Computed values

| crystal | case | theory | remark | result |
|---|---|---|---|---|
| O vacancy with added 2 H near the interface of SiO2 on the polar faces of 4H-SiC | 5.0 Å deep in amorphous SiO2 measured from interface 1, SiO2 on the (0001) Si face of 4H-SiC | HSE06 hybrid DFT | one site in one model; the passivant doesn't stay bonded at the defect | net spin magnetic moment in charge state +2 0.00 μ_B |
| N vacancy with added Cl near the interface of Si3N4 on the polar faces of Al0.25Ga0.75N | 1.4 Å deep in Al0.25Ga0.75N, measured from interface 1, its cation face (0001) adjoining Si3N4 | HSE06 hybrid DFT | one site in one model | net spin magnetic moment in charge state +2 0.00 μ_B; shortest bond length of the Cl atom, to Ga, charge state +2 2.364 Å; q_IAO(Cl), charge state +2 0.05 e |
| Si vacancy with added H near the interface of SiO2 on Si0.75Ge0.25(001) strained to Si | in the Si0.75Ge0.25, 0.9 Å away from interface 1 | HSE06 hybrid DFT | one site in one model; the passivant doesn't stay bonded at the defect; the defect moves or rebonds away from this site | net spin magnetic moment in charge state -1 0.00 μ_B; shortest bond length of the H atom, to Si, charge state -1 1.477 Å; q_IAO(H), charge state -1 -0.08 e |
| one N atom on free-standing monolayer h-BN with a four-atom hole (one N and its three neighbours) | where it comes down on the surface | rev-vdW-DF2 on r2SCAN+rVV10 geometries | bonds of the sheet break open | total spin moment Ms 1 μ_B |